Calculated properties

- monoclinic hafnium(IV) oxide in P21/c, no. 14, interstitial B atom, total spin moment of 1 μB in the +2 charge state and 0 μB in the +1 charge state, with a metastable structure in the +2 charge state: HISS (remark: one charge is never the lowest (negative U); the host also self-traps holes; such values missed their lab check) luminescence band width at 0 K for capture of a hole by the defect with charge +1 0.62 eV
- 4H-carborundum, Si-site vacancy, Si k-site, spin moment 3 μB at q = -1, 2 μB at q = -2, not the ground-state structure at q = -1 but a metastable one: DD-r²SCAN (remark: such values missed their lab check) luminescence band width at 0 K for capture of a hole by the defect with charge -2 0.39 eV
- beta-trisilicon tetranitride in P63/m, no. 176, Si-site vacancy paired with a N-site vacancy, N site surrounded by 3 Si atoms averaging 1.73 Å away, m_tot(q = -1) = 0 μB, m_tot(q = -2) = 1 μB, q = -1 not in its ground-state configuration: HISS (remark: one charge is never the lowest (negative U); such values missed their lab check) luminescence band width at 0 K for capture of an electron by the defect with charge -1 0.65 eV, luminescence band width at 0 K for capture of a hole by the defect with charge -2 0.61 eV